DFT results

Si(100)-(2×1), with one Br on each dimer atom, etch step (*Si)2(*SiBr)SiBr + Br2(g) → (*Si)2SiBr2 + *SiBr2 (Br2 breaking the Si-Si dimer bond), 1.18 nm² cell
functional: transition-state theory on rev-vdW-DF2//r2SCAN+rVV10
remark: r2SCAN+rVV10 missed its lab check on barriers; a lower path may exist
log10 of the rate in s⁻¹ at which a free site reacts over the barrier with the gas at 1 Torr, 25 °C: -10.3
log10 of the rate in s⁻¹ at which a free site reacts over the barrier with the gas at 1 Torr, 250 °C: -5.0
log10 of the rate in s⁻¹ at which a free site reacts over the barrier with the gas at 1 Torr, 600 °C: -2.1
log10 of the rate constant (s⁻¹) from the adsorbed state at 25 °C: -3.2
log10 of the rate constant (s⁻¹) from the adsorbed state at 250 °C: 3.3

a-SiO2 at a surface coverage of 4.1 OH/nm², reaction O-H* + Si2H6 → O-SiH2(SiH3)* + H2 (first ligand exchange), simulation cell of area 1.45 nm²
functional: transition-state theory on r2SCAN+rVV10
remark: this method missed its lab check on barriers; one patch of a glass that a learned potential made
decadic logarithm of the rate of passage over the barrier (s⁻¹ per empty site) starting from gas at 1 Torr and 100 °C: -12.4
decadic logarithm of the rate of passage over the barrier (s⁻¹ per empty site) starting from gas at 1 Torr and 200 °C: -9.7
decadic logarithm of the rate of passage over the barrier (s⁻¹ per empty site) starting from gas at 1 Torr and 300 °C: -7.9
decadic logarithm of the rate of passage over the barrier (s⁻¹ per empty site) starting from gas at 1 Torr and 400 °C: -6.6
log10 of the rate constant (s⁻¹) for reaction from the adsorbed state at 100 °C: -8.4
log10 of the rate constant (s⁻¹) for reaction from the adsorbed state at 200 °C: -4.4

hydrogen-passivated Si0.5Ge0.5(100)-2×1 surface with a single H bonded to every dimer atom, etch step (*Ge)2(*SiH)Ge(OH) + H2O(g) → (*Ge)(*SiH)Ge(OH)2 + *GeH (H2O breaking the Ge-Ge back bond), in-plane cell area of 1.22 nm²
functional: transition-state theory on HSE06-D3(BJ)//r2SCAN+rVV10
remark: r2SCAN+rVV10 missed its lab check on barriers; one random arrangement of the alloy
log base 10 of the number of barrier crossings per second per open site from the gas at 25 °C and 1 Torr: -19.3
log base 10 of the number of barrier crossings per second per open site from the gas at 250 °C and 1 Torr: -10.4
log base 10 of the number of barrier crossings per second per open site from the gas at 600 °C and 1 Torr: -5.5
log10 of the rate constant in s⁻¹ for reaction from the adsorbed state at 25 °C: -16.6
log10 of the rate constant in s⁻¹ for reaction from the adsorbed state at 250 °C: -4.9
log10 of the rate constant in s⁻¹ for reaction from the adsorbed state at 600 °C: 1.4

Cl/Ge(100)-(2×1) with Cl-Ge-Ge-Cl dimers, etch step (*Ge)2(*GeCl)GeCl + H2O(g) → (*Ge)2GeCl(OH) + *GeHCl (H2O breaking the Ge-Ge dimer bond), in-plane cell area of 1.28 nm²
functional: transition-state theory on HSE06-D3(BJ)//r2SCAN+rVV10 with a ωB97M-V cluster correction
remark: r2SCAN+rVV10 missed its lab check on barriers
log base 10 of the number of barrier crossings per second per open site from the gas at 25 °C and 1 Torr: -13.9
log base 10 of the number of barrier crossings per second per open site from the gas at 250 °C and 1 Torr: -7.2
log base 10 of the number of barrier crossings per second per open site from the gas at 600 °C and 1 Torr: -3.5
log10 of the rate constant in s⁻¹ for reaction from the adsorbed state at 25 °C: -8.9
log10 of the rate constant in s⁻¹ for reaction from the adsorbed state at 250 °C: -0.1
log10 of the rate constant in s⁻¹ for reaction from the adsorbed state at 600 °C: 4.6

amorphous Si3N4 surface terminated with 4.3 NH2 and 4.3 NH per nm², etch step (*N)2(*NH)Si(NH2) + HF(g) → (*N)2(*NH)SiF + NH3(g) (HF replacing NH2, with a neighbouring group of the surface as the proton's relay), scission of the 1.71 Å bond at the Si with starting Si-N bonds of 1.71, 1.71, 1.81 and 1.85 Å, in-plane cell area 1.16 nm²
functional: transition-state theory on r2SCAN+rVV10
remark: this method missed its lab check on barriers; its edge-sharing tetrahedra may be unusually reactive; one patch of a glass that a learned potential made; one site of one small amorphous model; other bonds change too; the surface is metastable, as it has a lower form
log base 10 of the number of barrier crossings per second per open site from the gas at 25 °C and 1 Torr: -5.6
log base 10 of the number of barrier crossings per second per open site from the gas at 250 °C and 1 Torr: -2.6
log base 10 of the number of barrier crossings per second per open site from the gas at 600 °C and 1 Torr: -1.0

chlorinated m-HfO2(-111), terminal Cl 2.3 nm⁻², bridging Cl 6.9 nm⁻², etch step *HfCl3 + HCl(g) → *HfCl3-Cl + H (on 1 O) (HCl splitting its H-Cl bond), cell area 1.31 nm²
functional: transition-state theory on RPBE//r2SCAN+rVV10
remark: not checked against measurements; includes the strain of a crowded layer
log10 of the rate in s⁻¹ at which a free site reacts over the barrier with the gas at 1 Torr, 25 °C: -30.2
log10 of the rate in s⁻¹ at which a free site reacts over the barrier with the gas at 1 Torr, 250 °C: -16.2
log10 of the rate in s⁻¹ at which a free site reacts over the barrier with the gas at 1 Torr, 600 °C: -8.7

GaN(10-10) with each surface Ga terminated by one F and each surface N by one H, etch step *NH + HBr(g) → Br (on 1 Ga) + *NH-H (HBr splitting its H-Br bond), in-plane cell area of 0.99 nm²
functional: transition-state theory on HSE06-D3(BJ)//r2SCAN+rVV10
remark: not checked against measurements
log base 10 of the number of barrier crossings per second per open site from the gas at 25 °C and 1 Torr: -22.5
log base 10 of the number of barrier crossings per second per open site from the gas at 250 °C and 1 Torr: -11.8
log base 10 of the number of barrier crossings per second per open site from the gas at 600 °C and 1 Torr: -6.0
log10 of the rate constant in s⁻¹ for reaction from the adsorbed state at 25 °C: -21.1
log10 of the rate constant in s⁻¹ for reaction from the adsorbed state at 250 °C: -7.1
log10 of the rate constant in s⁻¹ for reaction from the adsorbed state at 600 °C: 0.4

otherwise H-terminated 4H-SiC(000-1) with bilayer steps, reaction SiH4(g) → SiH3* + H* (dissociative adsorption; SiH3 goes to the C atom and H to the Si atom) at an atom of a step's edge and a top atom bonded to it (bare Si and bare C), surface supercell of 2.62 nm²
functional: transition-state theory on r2SCAN+rVV10
remark: this method missed its lab check on barriers
decadic logarithm of the rate per available site in 1/s, from the gas phase over the barrier, at 1 Torr and 1100 °C: 2.9
decadic logarithm of the rate per available site in 1/s, from the gas phase over the barrier, at 1 Torr and 1350 °C: 2.9
decadic logarithm of the rate per available site in 1/s, from the gas phase over the barrier, at 1 Torr and 1600 °C: 3.0

bare Si(001)-2×1 surface with one Ga atom buried just below the reaction site, reaction Si2H6(g) → Si2H5* + H* (dissociative adsorption) at the two atoms of one dimer (bare Si and bare Si), surface supercell of 2.36 nm²
functional: transition-state theory on r2SCAN+rVV10
remark: this method missed its lab check on barriers
decadic logarithm of the rate per available site in 1/s, from the gas phase over the barrier, at 1 Torr and 400 °C: 4.3
decadic logarithm of the rate per available site in 1/s, from the gas phase over the barrier, at 1 Torr and 600 °C: 3.6
decadic logarithm of the rate per available site in 1/s, from the gas phase over the barrier, at 1 Torr and 800 °C: 3.2
decadic logarithm of the rate per available site in 1/s, from the gas phase over the barrier, at 1 Torr and 1000 °C: 2.9
log10 of the rate constant in s⁻¹ from the adsorbed state at 400 °C: 11.4
log10 of the rate constant in s⁻¹ from the adsorbed state at 600 °C: 11.5

H-covered diamond(111), reaction H(g) + H* → H2(g) (abstraction by a radical) at a surface C atom, surface supercell of 0.88 nm²
functional: transition-state theory on HSE06-D3(BJ)//r2SCAN+rVV10 with a CCSD(T) cluster correction
remark: r2SCAN+rVV10 missed its lab check on barriers
decadic logarithm of the rate per available site in 1/s, from the gas phase over the barrier, at 1 Torr and 700 °C: 4.2
decadic logarithm of the rate per available site in 1/s, from the gas phase over the barrier, at 1 Torr and 900 °C: 4.4
decadic logarithm of the rate per available site in 1/s, from the gas phase over the barrier, at 1 Torr and 1100 °C: 4.6